Calculated properties

rev-vdW-DF2 gives monoclinic CaClI (C2/m) (remark: without LO-TO splitting) a top zone-centre optical mode of 237 1/cm.
WC gives rhombohedral Rb5AgAs2 (R-3m) (remark: without LO-TO splitting) a top zone-centre optical mode of 209 1/cm.
DFT (PBEsol) gives orthorhombic MgCdHg2S4 (Pmm2) (remark: without LO-TO splitting) a top zone-centre optical mode of 343 1/cm.
PET-MAD-S 1.6 (machine-learned potential) predicts that rhombohedral Pt2Ge3Se5 (R-3m) (remark: without LO-TO splitting) has a top zone-centre optical mode of 180 1/cm.
DFT (PBEsol) predicts that rhombohedral CsYbO2 (R-3m) (remark: without LO-TO splitting) has a top zone-centre optical mode of 478 1/cm.
EAM (force field) predicts that MgCo2Pd9 (I4/mmm) (remark: without LO-TO splitting) has a top zone-centre optical mode of 383 1/cm.
CHGNet 0.3.0 (machine-learned potential) predicts that trigonal Tl2CrF6 (P-3m1) (remark: without LO-TO splitting) has a top zone-centre optical mode of 470 1/cm.
PET-OMat-S (machine-learned potential) predicts that monoclinic YCoIn (C2/m) (remark: without LO-TO splitting) has a top zone-centre optical mode of 221 1/cm.